Calculated properties

TiAuZn2 (space group F-43m, #216) was studied in DFT (r2SCAN), where its permittivity at 633 nm (ε1) equals 1.1 and its permittivity at 633 nm (ε2) equals 16.
Sc2CuSi3 (space group Fmmm, #69) was studied in DFT (r2SCAN), where its permittivity at 633 nm (ε1) equals 5.3 and its permittivity at 633 nm (ε2) equals 27.
Within DFT (r2SCAN), Zr5GeSb3 (space group P63/mcm, #193) is found to have a permittivity at 633 nm (ε1) of -2.2 and a permittivity at 633 nm (ε2) of 18.
Within DFT (r2SCAN), ScPd2Cu (space group Fm-3m, #225) is found to have a permittivity at 633 nm (ε1) of 3.1 and a permittivity at 633 nm (ε2) of 12.